Calculated properties

r2SCAN ΔSCF on r2SCAN+rVV10 geometries run on bare β-Si3N4(0001), surface Si atom (bonded to 4 N; 0.5 Å below the adsorbate-free surface's top heavy atom) beside reacted CHF3 (split into CHF (on N) and 2 × F (on Si)), coverage 0.67 per nm² (remark: its lab check passed, but had no case like this; the surface is metastable, as it has a lower form; other products may be lower; less sure, as electrons probably drifted into a level that the hole pulls down) finished: EB(Si 2p3/2) (adsorbate-free surface E_vac = 0, calibrated to one experimental line) = 108.15 eV, Si 2p3/2 binding energy shift relative to the substrate peak = 1.34 eV, screening component of the substrate-referenced silicon 2p3/2 binding-energy shift = -0.67 eV
HSE06 ΔSCF on r2SCAN+rVV10 geometries run on clean (100) surface of silicon with p(2×2) ordering of buckled dimers, surface Si atom (bonded to 3 Si, and to Ta of the adsorbate; 0.2 Å below the adsorbate-free surface's top heavy atom) beside intact adsorbed Ta(NtBu)(NEt2)3, θ = 0.42 nm⁻² (remark: its lab check passed, but had no case like this; at best metastable, as a reacted form is lower) finished: EB(Si 2p3/2) (adsorbate-free surface E_vac = 0, calibrated to one experimental line) = 103.66 eV, Si 2p3/2 binding energy shift relative to the substrate peak = -0.63 eV
HSE06 ΔSCF on r2SCAN+rVV10 geometries run on pristine Cu2O (111) facet, Si atom (in Cl3Si; bonded to 3 Cl, and to O of the surface) of reacted SiCl4 (split into Cl3Si (on Cu and O) and Cl (on Cu)), θ = 0.81 nm⁻² (remark: its lab check passed, but had no case like this; another termination may be more stable; the surface is metastable, as it has a lower form; includes a rearrangement of the slab; other products may be lower; less sure, as electrons probably drifted into a level that the hole pulls down) finished: EB(Si 2p3/2) (adsorbate-free surface E_vac = 0, calibrated to one experimental line) = 108.86 eV